Simulation summary

r2SCAN meta-GGA gives an O atom (bonded to 3 In; to 3 In and 1 Ga without the defect; 2.81 Å from the defect) at interstitial H (charge -1; as a hydroxyl; nearest metals Ga at 2.5 Å, In at 2.6 Å, In at 2.7 Å, In at 3.0 Å and In at 3.2 Å) in amorphous mixed oxide of indium, gallium and zinc in the atomic proportions 2:3:1 (remark: such values missed their lab check; a learned potential made the glass; it may ionize in a larger cell; metals trap two of the electrons, and in HSE06 such forms are almost never as stable as charge +1) a quadrupole coupling C_Q of ¹⁷O of 3.81 MHz and a field-gradient asymmetry η of 0.52.
LAK on r2SCAN geometries gives an O atom (bonded to 2 Ga and 1 Zn; 2.92 Å from the defect) at an O vacancy with one H 2.5 Å away (charge -1; as H on metal; the missing O was bonded to 1 Ga and 2 Zn; the metals nearest to the vacant site are Ga at 1.6 Å, Zn at 1.7 Å, Zn at 2.2 Å, Ga at 2.9 Å and Ga at 3.3 Å) in amorphous Ga-Zn oxide (Ga:Zn = 1:1) (remark: such values missed their lab check; a learned potential made the glass; metals trap two of the electrons; the sign means little, as η is near 1) a quadrupole coupling C_Q of ¹⁷O of 4.03 MHz.
r2SCAN meta-GGA predicts that an O atom (bonded to 2 Ga and 1 Zn; 3.99 Å from the defect) at an O vacancy holding two H (charge +2; as one H on metal and a hydroxyl; the missing O was bonded to 2 Ga and 1 Zn; nearest metals Ga at 1.9 Å, Ga at 1.9 Å, Ga at 2.9 Å, Zn at 3.0 Å and Zn at 3.3 Å) in non-crystalline Ga-Zn oxide of metal composition Ga:Zn = 1:2 (remark: such values missed their lab check; a learned potential made the glass; the sign means little, as η is near 1) has a quadrupole coupling C_Q of ¹⁷O of 4.78 MHz and a field-gradient asymmetry η of 0.97.
r2SCAN meta-GGA gives an O atom (bonded to 1 Ga and 2 Zn; 3.56 Å from the defect) at an O vacancy holding one H (charge +1; as H on metal; the missing O was bonded to 3 Ga; nearest metals Ga at 1.8 Å, Ga at 2.3 Å, Ga at 3.1 Å, Zn at 3.1 Å and Ga at 3.5 Å) in non-crystalline Ga-Zn oxide of metal composition Ga:Zn = 5:1 (remark: such values missed their lab check; a learned potential made the glass; the sign means little, as η is near 1) a quadrupole coupling C_Q of ¹⁷O of -5.02 MHz and a field-gradient asymmetry η of 0.99.